Calculations on a Ge vacancy near the interface of SiO2 on Si0.5Ge0.5(001) strained to Si (6.2 Å into the Si0.5Ge0.5 from interface 2, at a site bonded to 2 Ge + 2 Si) with DFT-HSE06 (remark: one site in one model; not converged with the cell's size; this method missed its lab check) yield a transition level above valence band of amorphous SiO2 (-1/-2) of 5.13 eV and a transition level below conduction band of amorphous SiO2 (-1/-2) of 2.35 eV.